Calculated properties

Calculations on a C-for-Zn substitution in zincblende zinc monoselenide [F$\bar{4}$3m, #216] with r2SCAN (remark: the spin is unsure) yield a m$_{loc}$(C), q = -1, PAW-sphere projection of 0.10 μ_B.